DFT results

When trigonal O6 Si2 Zr1 (P3̄1m) is calculated with PBEsol, the bulk modulus is 257 GPa. We ran r2SCAN on PdPt2Al3 (P4/mmm) (on the lattice of PdNi2Al3) and found that its density of states within about 0.2 eV of the Fermi level is 0.280 states/eV per atom, its Drude plasma energy (mean over directions) is 7.932 eV, its Drude plasma energy (in the basal plane) is 8.187 eV, its Drude plasma energy (along c) is 7.396 eV, its resistivity times mean free path, ρλ (mean over directions) is 8.348 10⁻¹⁶ Ω m² and its resistivity times mean free path, ρλ (in the basal plane) is 7.598 10⁻¹⁶ Ω m². We ran LDA on trigonal Li2 S2 Sr1 (P3̄m1) and found that its elastic constant C13 is 31.11 GPa, its elastic constant C33 is 102.0 GPa, its elastic constant C44 is 39.45 GPa, its Poisson's ratio (Hill average) is 0.217, its longitudinal speed of sound in a polycrystal is 5.817 km/s and its transverse speed of sound in a polycrystal is 3.497 km/s. When Ga4Se3S5 (P1) (+2.4% biaxial strain in the (001) plane, other dimensions held) is calculated with DD-RSH-CAM, the theoretical band gap is 2.20 eV.